Computed values

r2SCAN+rVV10 gives Ti₂Se₃ (No. 166) (-1% uniaxial strain along [11-20]) a DOS near EF (about ±0.2 eV) of 0.857 states/eV per atom, a strain-induced change in total energy of 0.827 meV/atom and a uniaxial stress σ (positive in tension) of -1.049 GPa.